| Formula | Symmetry | System | Theory | Remark | Result |
|---|---|---|---|---|---|
| D022 HfGa3 | I4/mmm, #139 | - | r²SCAN | - | rms vibrational amplitude of hafnium in the c direction at 298 K 0.060 Å; 298 K rms displacement ⟨u_⊥c²⟩^(1/2) of hafnium atoms 0.062 Å; rms vibrational amplitude of gallium in the c direction at 298 K 0.109 Å; 298 K rms displacement ⟨u_⊥c²⟩^(1/2) of gallium atoms 0.082 Å |
| LaCu3S3 | P-31m | - | r²SCAN | - | rms vibrational amplitude of lanthanum in the c direction at 298 K 0.084 Å; 298 K rms displacement ⟨u_⊥c²⟩^(1/2) of lanthanum atoms 0.085 Å; rms vibrational amplitude of copper in the c direction at 298 K 0.122 Å; 298 K rms displacement ⟨u_⊥c²⟩^(1/2) of copper atoms 0.124 Å; rms vibrational amplitude of sulfur in the c direction at 298 K 0.093 Å; 298 K rms displacement ⟨u_⊥c²⟩^(1/2) of sulfur atoms 0.090 Å |
| UO2(H2AsO4)2·H2O | C2/c | electrons | r²SCAN+SOC | The electrons are so heavy that they may hop rather than move in bands, which the calculation assumes | maximum S²σ/τ at room temperature 0.34 ×10¹⁰ W/(m K² s); maximum S²σ/τ at 600 K 0.20 ×10¹⁰ W/(m K² s); maximum S²σ/τ at 900 K 0.14 ×10¹⁰ W/(m K² s) |
| kanonaite (MnAlSiO5) | - | - | r²SCAN+U | - | root-mean-square displacement of Mn along one axis at 298 K 0.066 Å; root-mean-square displacement of Al along one axis at 298 K 0.061 Å; root-mean-square displacement of Si along one axis at 298 K 0.058 Å; root-mean-square displacement of O along one axis at 298 K 0.074 Å |